Computed values

When an O vacancy (charge +1; the missing O was bonded to 2 In, 1 Ga and 1 Zn; nearest metals Ga at 2.1 Å, In at 2.1 Å, Zn at 2.6 Å, In at 2.6 Å and Zn at 3.5 Å) in amorphous InGaZnO4 of low density (4.75 g/cm³) is calculated with r2SCAN meta-GGA (remark: not checked against measurements; a learned potential made the glass; this form is never the stable one in HSE06), the RMS field spread σB of the whole In, Ga and H EPR hyperfine pattern about its center of gravity is 208.8 mT, the square root of the second central moment of the full EPR spectrum due to In, Ga and H hyperfine interactions without the nucleus contributing most is 33.9 mT and the effective fraction of the ~170-atom cell over which the spin is delocalised (participation ratio) is 0.067.